Simulation summary

Within r2SCAN, a Ga atom (neighbours O at 1.82, 1.95, 1.96, 2.01 and 2.10 Å; nearest metal Ga at 3.00 Å; 5.12 Å from the defect) at an O vacancy (charge +1; the missing O was bonded to 3 Ga; nearest metals Ga at 1.7 Å, Ga at 2.4 Å, Zn at 3.3 Å, Zn at 3.4 Å and Ga at 3.5 Å) in amorphous Ga-Zn oxide (Ga:Zn = 2:1) (remark: not checked against measurements; a learned potential made the glass; this method's Ga and In couplings were 30 to 70% too small in two measured radicals; the isotropic part lacks core polarization; this form is never the stable one in HSE06) is found to have a ⁶⁹Ga isotropic hyperfine coupling constant of 21.5 MHz, a principal hyperfine parameter Aii(⁶⁹Ga), smallest by absolute value of 20.9 MHz, a ⁶⁹Ga HFC tensor principal value of intermediate magnitude of 20.9 MHz and a ⁶⁹Ga hyperfine coupling Azz (largest-magnitude principal value) of 22.7 MHz.
A Ga atom (neighbours O at 1.86, 1.86 and 1.88 Å; nearest metal Zn at 3.05 Å; 1.71 Å from the defect) with the most spin in its sphere at an O vacancy (charge +1; the missing O was bonded to 1 In, 1 Ga and 1 Zn; nearest metals Ga at 1.7 Å, Zn at 2.0 Å, In at 2.5 Å, Ga at 3.1 Å and In at 3.4 Å) in amorphous In-Ga-Zn-O (In:Ga:Zn = 1:3:2) was studied in r2SCAN (remark: not checked against measurements; a learned potential made the glass; this method's Ga and In couplings were 30 to 70% too small in two measured radicals; the isotropic part lacks core polarization; this form is never the stable one in HSE06), where its ⁶⁹Ga isotropic hyperfine coupling constant equals 1526 MHz, its principal hyperfine parameter Aii(⁶⁹Ga), smallest by absolute value equals 1464 MHz, its ⁶⁹Ga HFC tensor principal value of intermediate magnitude equals 1465 MHz and its ⁶⁹Ga hyperfine coupling Azz (largest-magnitude principal value) equals 1649 MHz.
Within LAK on r2SCAN geometries, a Ga atom (neighbours O at 1.86, 1.90 and 1.92 Å; nearest metal Zn at 2.92 Å; 1.91 Å from the defect) with the most spin in its sphere at an O vacancy (charge +1; the missing O was bonded to 1 Ga and 3 Zn; nearest metals Ga at 1.9 Å, Zn at 2.5 Å, Zn at 2.6 Å, Zn at 2.7 Å and Ga at 3.6 Å) in a-Ga-Zn-O (cation ratio Ga:Zn = 1:1) (remark: not checked against measurements; a learned potential made the glass; the isotropic part lacks core polarization; this form is never the stable one in HSE06) is found to have a ⁶⁹Ga isotropic hyperfine coupling constant of 3334 MHz, a principal hyperfine parameter Aii(⁶⁹Ga), smallest by absolute value of 3255 MHz, a ⁶⁹Ga HFC tensor principal value of intermediate magnitude of 3256 MHz and a ⁶⁹Ga hyperfine coupling Azz (largest-magnitude principal value) of 3491 MHz.
A Ga atom (neighbours O at 1.82, 1.87 and 1.90 Å; nearest metal Ga at 2.99 Å; 2.2 Å from the defect) with the most spin in its sphere at interstitial H (charge 0; as a hydroxyl; nearest metals Ga at 2.2 Å, Ga at 2.6 Å, Ga at 2.7 Å, Ga at 2.7 Å and Ga at 2.7 Å) in Ga₂O₃ with an amorphous structure was studied in LAK on r2SCAN geometries (remark: not checked against measurements; a learned potential made the glass; the isotropic part lacks core polarization; this form is never the stable one in HSE06), where its ⁶⁹Ga isotropic hyperfine coupling constant equals 3368 MHz, its principal hyperfine parameter Aii(⁶⁹Ga), smallest by absolute value equals 3275 MHz, its ⁶⁹Ga HFC tensor principal value of intermediate magnitude equals 3275 MHz and its ⁶⁹Ga hyperfine coupling Azz (largest-magnitude principal value) equals 3555 MHz.
Within r2SCAN, a Ga atom (neighbours O at 1.88, 1.89, 1.94, 1.98 and 1.99 Å; nearest metal Ga at 2.80 Å; 2.9 Å from the defect) at interstitial H (charge 0; as H on metal; nearest metals Ga at 2.1 Å, Ga at 2.2 Å, Ga at 2.9 Å, Ga at 2.9 Å and In at 3.1 Å) in a-In-Ga-O (cation ratio In:Ga = 1:5) (remark: a learned potential made the glass; the structure isn't a minimum in HSE06; this method's Ga and In couplings were 30 to 70% too small in two measured radicals; the isotropic part lacks core polarization; this form is never the stable one in HSE06) is found to have a ⁶⁹Ga isotropic hyperfine coupling constant of -27.6 MHz, a principal hyperfine parameter Aii(⁶⁹Ga), smallest by absolute value of -26.9 MHz, a ⁶⁹Ga HFC tensor principal value of intermediate magnitude of -27.8 MHz and a ⁶⁹Ga hyperfine coupling Azz (largest-magnitude principal value) of -28.0 MHz.
Within r2SCAN, a Ga atom (neighbours O at 1.84, 1.86, 1.91 and 1.94 Å; nearest metal Ga at 2.81 Å; 4.01 Å from the defect) at an O vacancy holding two H (charge +1; as H2; the missing O was bonded to 1 Ga and 2 Zn; nearest metals Ga at 1.8 Å, Zn at 2.6 Å, Zn at 2.8 Å, In at 3.1 Å and Ga at 3.7 Å) in InGaZnO₄ in a low-density amorphous state at 4.75 g/cm³ (remark: not checked against measurements; a learned potential made the glass; the structure isn't a minimum in HSE06; this method's Ga and In couplings were 30 to 70% too small in two measured radicals; the isotropic part lacks core polarization; this form is never the stable one in HSE06) is found to have a ⁶⁹Ga isotropic hyperfine coupling constant of 33.1 MHz, a principal hyperfine parameter Aii(⁶⁹Ga), smallest by absolute value of 31.7 MHz, a ⁶⁹Ga HFC tensor principal value of intermediate magnitude of 32.8 MHz and a ⁶⁹Ga hyperfine coupling Azz (largest-magnitude principal value) of 34.6 MHz.
Within r2SCAN, a Ga atom (neighbours O at 1.83, 1.92 and 1.96 Å; H at 2.19 Å; nearest metal Ga at 2.87 Å; 1.34 Å from the defect) with the most spin in its sphere at an O vacancy holding one H (charge 0; as H on metal; the missing O was bonded to 3 Ga; nearest metals Ga at 1.3 Å, Ga at 1.7 Å, Ga at 2.8 Å, Ga at 3.3 Å and Ga at 3.5 Å) in amorphous Ga-Zn oxide (Ga:Zn = 5:1) (remark: not checked against measurements; a learned potential made the glass; this method's Ga and In couplings were 30 to 70% too small in two measured radicals; the isotropic part lacks core polarization; this form is never the stable one in HSE06) is found to have a ⁶⁹Ga isotropic hyperfine coupling constant of 1740 MHz, a principal hyperfine parameter Aii(⁶⁹Ga), smallest by absolute value of 1689 MHz, a ⁶⁹Ga HFC tensor principal value of intermediate magnitude of 1695 MHz and a ⁶⁹Ga hyperfine coupling Azz (largest-magnitude principal value) of 1837 MHz.
Within LAK on r2SCAN geometries, a Ga atom (neighbours O at 1.83, 1.84 and 1.88 Å; nearest metal Zn at 2.92 Å; 1.84 Å from the defect) with the most spin in its sphere at an O vacancy (charge +1; the missing O was bonded to 1 In, 1 Ga and 2 Zn; nearest metals Ga at 1.8 Å, In at 2.0 Å, Zn at 2.1 Å, Zn at 2.1 Å and Zn at 3.5 Å) in amorphous In-Ga-Zn-O (In:Ga:Zn = 1:3:6) (remark: not checked against measurements; a learned potential made the glass; the isotropic part lacks core polarization; this form is never the stable one in HSE06) is found to have a ⁶⁹Ga isotropic hyperfine coupling constant of 1892 MHz, a principal hyperfine parameter Aii(⁶⁹Ga), smallest by absolute value of 1822 MHz, a ⁶⁹Ga HFC tensor principal value of intermediate magnitude of 1824 MHz and a ⁶⁹Ga hyperfine coupling Azz (largest-magnitude principal value) of 2029 MHz.
Within r2SCAN, a Ga atom (neighbours O at 1.90, 1.93, 1.93, 1.98 and 2.02 Å; nearest metal Ga at 2.97 Å; 3.43 Å from the defect) at interstitial H (charge 0; as H on metal; nearest metals Zn at 2.0 Å, Ga at 2.1 Å, Ga at 2.6 Å, Ga at 2.9 Å and Ga at 3.2 Å) in amorphous In-Ga-Zn-O (In:Ga:Zn = 1:4:1) (remark: a learned potential made the glass; this method's Ga and In couplings were 30 to 70% too small in two measured radicals; the isotropic part lacks core polarization; this form is never the stable one in HSE06) is found to have a ⁶⁹Ga isotropic hyperfine coupling constant of -15.1 MHz, a principal hyperfine parameter Aii(⁶⁹Ga), smallest by absolute value of -14.5 MHz, a ⁶⁹Ga HFC tensor principal value of intermediate magnitude of -15.2 MHz and a ⁶⁹Ga hyperfine coupling Azz (largest-magnitude principal value) of -15.6 MHz.
Within HSE06 on r2SCAN geometries, a Ga atom (neighbours O at 1.83, 1.90, 2.01, 2.03 and 2.07 Å; nearest metal Ga at 2.98 Å; 2.09 Å from the defect) at an O vacancy (charge +1; the missing O was bonded to 1 In and 3 Ga; nearest metals Ga at 2.1 Å, In at 2.1 Å, Ga at 2.2 Å, Ga at 2.4 Å and Ga at 3.2 Å) in a-In-Ga-O (cation ratio In:Ga = 1:2) (remark: not checked against measurements; a learned potential made the glass; it may ionize in a larger cell; this method's Ga and In couplings were 30 to 70% too small in two measured radicals; the isotropic part lacks core polarization; this form is never the stable one in HSE06) is found to have a ⁶⁹Ga isotropic hyperfine coupling constant of 136 MHz, a principal hyperfine parameter Aii(⁶⁹Ga), smallest by absolute value of 130 MHz, a ⁶⁹Ga HFC tensor principal value of intermediate magnitude of 131 MHz and a ⁶⁹Ga hyperfine coupling Azz (largest-magnitude principal value) of 146 MHz.